First-principles data

When a suspended (010)-oriented film, 0.74 nm in thickness, of dinickel silicide in Pnma, No. 62 (thickness of 4 atomic planes) is calculated with PBEsol on rescaled r2SCAN geometries (remark: this method missed its lab check on elements' work functions), the work function Φ is 5.03 eV.